[scalar-relativistic PBE0] an isolated pair of neutral In and Re atoms, lowest electronic state found, spin-unrestricted (remark: unlike r2SCAN's): net number of unpaired electrons at 0.9 Å = 0.00
[RPBE ΔSCF on r2SCAN+rVV10 geometries] clean C54 TiSi2(001) surface, surface Ti atom (bonded to 8 Si, and to C of the adsorbate; level with the adsorbate-free surface's top heavy atom) beside reacted SiHMe3 (split into C3H9Si (on Si and Ti) and H (on Si and Ti)), coverage 0.64 per nm² (remark: its lab check passed, but had no case like this; the thin slab distorts; the surface is metastable, as it has a lower form; its calibration, in a metal, may not carry over; other products may be lower): Ti 2p3/2 XPS peak position on a Fermi-referenced binding-energy scale calibrated with one measured line = 453.94 eV
[LAK on r2SCAN geometries] amorphous In-Ga-Zn oxide (In:Ga:Zn = 1:1:4), Zn atom (bonded to 4 O; 3.25 Å from the defect) at an O vacancy (charge +2; the missing O was bonded to 1 In, 1 Ga and 1 Zn; nearest metals Ga at 1.9 Å, In at 2.1 Å, Zn at 2.3 Å, Zn at 3.2 Å and Zn at 3.3 Å) (remark: such values missed their lab check; a learned potential made the glass; includes a lasting rearrangement of the glass): ⁶⁷Zn quadrupole coupling constant (C_Q) = 17.0 MHz
[DFT (r2SCAN)] β-carborundum, boron substitutional on carbon, in its lowest form at each charge (remark: not checked against measurements): algebraically smallest eigenvalue of Pij, the elastic dipole tensor, in the 0 charge state (positive if the crystal expands) = 1.7 eV, median of the three elastic dipole tensor eigenvalues for the defect with charge 0 (positive when the crystal tends to expand) = 9.5 eV, P1 in the 0 charge state (elastic dipole principal values ordered P1 ≥ P2 ≥ P3, positive for dilatation of the crystal) = 9.5 eV
[PBEsol on HSE06 geometries] baddeleyite-type hafnium(IV) oxide, complex formed by a lanthanum substitutional on hafnium and an oxygen vacancy defect, charge +2, spin 1/2, on the O site with 3 Hf at a mean 2.08 Å, about C1 symmetry, nucleus: Hf with 7 O at 2.06 to 2.18 Å, 4.34 Å from the atom with the most spin: ∫(ρ↑ − ρ↓) dV over the atom's Voronoi cell = 0.000 electrons
[transition-state theory on optB88-vdW//r2SCAN+rVV10] clean Co(0001) surface, reaction H2 → H* + H*, 0.84 nm² cell, gas at 10 Pa (remark: r2SCAN+rVV10 missed its lab check on barriers): log10(k/s⁻¹) from the adsorbed state at 250 °C = 12.8, log10 of the reverse rate constant in s⁻¹ at 250 °C = 7.7, log10 of the reaction probability per impingement at T = 250 °C = -0.2
[RPBE//rev-vdW-DF2] the reaction Ti(N(CH3)2)2Cl* + Al(CH3)2Cl2* → Ti(N(CH3)2)2(CH3)Cl* + Al(CH3)Cl2* on Al-terminated γ-TiAl(110) (remark: this method puts whole depositions too far uphill): reaction energy with each species adsorbed separately = 0.28 eV
[hybrid DFT (HSE06)] Zn and Sn co-doped wurtzite GaN (4.17% and 4.17% of cation sites, respectively), stress-free, one quasi-random Ga44Zn2Sn2N48 cell (remark: not checked against measurements): static dielectric constant perpendicular to c at fixed strain = 9.48, κ33 (static, fixed strain) = 10.56
[LAK on r2SCAN geometries] amorphous form of In2O3, O atom (neighbours In at 2.10 Å (which has 5 O), In at 2.21 Å (6 O), In at 2.21 Å (6 O); 2.48 Å from the defect) at an O vacancy (charge +2; the missing O was bonded to 3 In; nearest metals In at 2.5 Å, In at 2.7 Å, In at 2.8 Å, In at 2.9 Å and In at 3.6 Å) (remark: such values missed their lab check; a learned potential made the glass): ¹⁷O QCC (C_Q) = 2.86 MHz, EFG asymmetry parameter η = 0.36
[B2GP-PLYP-D3(BJ)//ωB97X-D3(BJ)] the gas-phase dissociative ionization e⁻ + GeMe(OH)2 → GeMe(OH)⁺ + OH + 2 e⁻ (remark: not checked against measurements): reaction threshold energy from thermochemistry at 0 K = 11.16 eV
[r2SCAN+rVV10 with HSE06 band edges] 2H-molybdenum(IV) selenide, silicon substitutional on selenium, in the growth that favours it most, with chemical potentials relative to the elements of -0.59 eV for Si and -0.98 eV for Se (remark: the defect may not keep this charge in a larger cell; not checked against measurements): E_form at the VBM (q = -2) = 4.68 eV
[HSE06 on r2SCAN geometries] elemental silicon (No. 194), glide on (0001) with slip vector 1/3[2-1-10], in the shuffle set (remark: not checked against measurements): unstable SFE with out-of-plane relaxation only = 2113 mJ/m²